Formula & Space group & System & Theory & Remark & Result \\
\hline
PtPd$_2$NiGe$_4$ (platinum palladium nickel germanide) & Pm & uniaxially strained by -1% along [100] & GGA-PBE & - & maximum distance from Pt to its first-shell neighbors 3.012 angstrom; mean transverse normal strain 0.390 % \\
Fe-Pt-Ni compound Fe$_2$Pt$_3$Ni$_3$ & C2/m & +2% biaxial strain parallel to (001) & GGA-PBE & - & maximum distance from Pt to its first-shell neighbors 2.811 angstrom; strain along the (001) plane normal -1.526 % \\
La-Zn-Pt compound LaZn$_2$Pt$_3$ & Cmmm & uniaxially strained by -0.8% along [010] & GGA-PBEsol & - & maximum distance from Pt to its first-shell neighbors 3.315 angstrom; mean transverse normal strain 0.311 % \\
Ru4PtCu4Al3 & Cm & -1% biaxial strain in the (001) plane & GGA-PBE & - & maximum distance from Pt to its first-shell neighbors 2.710 angstrom; strain along the (001) plane normal 1.136 % \\
GePd$_2$Pt$_2$Si$_3$ & Pm & +1% biaxial strain parallel to (001) & GGA-PBEsol & - & maximum distance from Pt to its first-shell neighbors 3.010 angstrom; strain along the (001) plane normal -1.010 % \\
orthorhombic platinum monosilicide & Pnma & -1.5% biaxial strain parallel to (010) & r2SCAN meta-GGA & - & maximum distance from Pt to its first-shell neighbors 2.916 angstrom; strain along the (010) plane normal 1.723 % \\
PtPdSi$_2$ (platinum palladium silicide) & Pmc2$_1$ & - & GGA-PBEsol & - & maximum distance from Pt to its first-shell neighbors 2.896 angstrom \\
Mn-Fe-Pt-Ni compound MnFePtNi & Pmmm & +3% biaxial strain parallel to (010) & GGA-PBEsol & not the ground state & maximum distance from Pt to its first-shell neighbors 2.657 angstrom; strain along the (010) plane normal -3.387 % \\
Pt-Ag-Zn compound Pt$_2$AgZn & Pmmm & +2% biaxial strain parallel to (100) & GGA-PBEsol & - & maximum distance from Pt to its first-shell neighbors 3.131 angstrom; strain along the (100) plane normal -1.692 % \\
Mn-Pt-Ni compound Mn$_2$PtNi$_5$ & Pmmm & uniaxially strained by +2% along [100] & GGA-PBEsol & - & maximum distance from Pt to its first-shell neighbors 2.590 angstrom; mean transverse normal strain -0.676 % \\
TiPt2NiSi4 & Pm & +2% uniaxial strain along [010] & GGA-PBE & - & maximum distance from Pt to its first-shell neighbors 2.987 angstrom; mean transverse normal strain -0.695 % \\
FePtPdNi & Pmmm & +2% uniaxial strain along [010] & GGA-PBEsol & - & maximum distance from Pt to its first-shell neighbors 2.708 angstrom; mean transverse normal strain -0.709 % \\
GePtSiV & Pm & +3% biaxial strain parallel to (001) & GGA-PBEsol & - & maximum distance from Pt to its first-shell neighbors 3.358 angstrom; strain along the (001) plane normal -2.823 % \\
Nb-Mo-Ir-Pt compound Nb$_2$Mo$_4$IrPt & Pm & uniaxially strained by +0.8% along [010] & DFT-LDA & - & maximum distance from Pt to its first-shell neighbors 2.824 angstrom; mean transverse normal strain -0.198 % \\
GeNi$_3$PtSi$_3$ & Pm & pressurized to 6 GPa & GGA-PBEsol & - & maximum distance from Pt to its first-shell neighbors 2.772 angstrom; relative volume change -3.100 % \\
PtPd$_3$Ge$_4$ (platinum palladium germanide) & Pm & -1% biaxial strain parallel to (001) & GGA-PBEsol & - & maximum distance from Pt to its first-shell neighbors 2.976 angstrom; strain along the (001) plane normal 1.243 % \\